Simulation summary

When hexagonal KSrSb (P6$_3$/mmc) is calculated with MACE-MPA-0 (machine-learned potential) (remark: without LO-TO splitting), the highest phonon wavenumber at q = 0 (without LO–TO splitting) is 145 1/cm.
We ran rev-vdW-DF2 on tetragonal LaPdGe$_2$Si (I4mm) (remark: without LO-TO splitting) and found that its highest phonon wavenumber at q = 0 (without LO–TO splitting) is 332 1/cm.
We ran DFT (PBEsol) on orthorhombic Sc$_3$CAs (Cmcm) (remark: without LO-TO splitting) and found that its highest phonon wavenumber at q = 0 (without LO–TO splitting) is 517 1/cm.
When tetragonal Ti$_4$Pd$_4$Zn (I4/mmm) is calculated with PET-OMat-S (machine-learned potential) (remark: without LO-TO splitting), the highest phonon wavenumber at q = 0 (without LO–TO splitting) is 275 1/cm.
We ran MACE-MPA-0 (machine-learned potential) on hexagonal Zr$_4$InGeN$_2$ (P$\bar{6}$m2) (remark: without LO-TO splitting) and found that its highest phonon wavenumber at q = 0 (without LO–TO splitting) is 430 1/cm.
We ran PET-OMat-S (machine-learned potential) on tetragonal BaNiAuP (P4/nmm) (remark: without LO-TO splitting) and found that its highest phonon wavenumber at q = 0 (without LO–TO splitting) is 314 1/cm.
We ran DFT (r2SCAN) on tetragonal HfCo$_4$As$_2$ (P4$_2$/mnm) (remark: doubtful; without LO-TO splitting) and found that its highest phonon wavenumber at q = 0 (without LO–TO splitting) is 321 1/cm.
We ran PET-OMAD-S (machine-learned potential) on Mg3Pb4Se7 (C2/m) (remark: without LO-TO splitting) and found that its highest phonon wavenumber at q = 0 (without LO–TO splitting) is 252 1/cm.